DFT results

| Crystal | Symmetry | Functional | Nearest neighbours (H–O) [Å] | Nearest neighbours (C–H) [Å] | Nearest neighbours (C–O) [Å] | Nearest neighbours (C–C) [Å] |
|---|---|---|---|---|---|---|
| C19H38O7 | P1 | r2SCAN+rVV10 | 0.97 | 1.08 | 1.42 | 1.51 |